First-principles data

SiO2 layer on the (110) surface of silicon, Si atom (bonded to 3 O at 1.61 to 1.64 Å and 1 Si at 2.43 Å; 1.3 Å from the defect's centre; 0.6 Å into the amorphous SiO2 from the interface) at an O vacancy (charge 0; 0.2 Å into the amorphous SiO2 from the interface) in a stack by HSE06 ΔSCF (remark: atoms' shifts narrowly missed their lab check; one small model of the interface; the frozen core made Si's shifts 12% too large in test molecules) -> core-level Si 2p binding-energy shift (relative to the same atom without the defect) -0.67 eV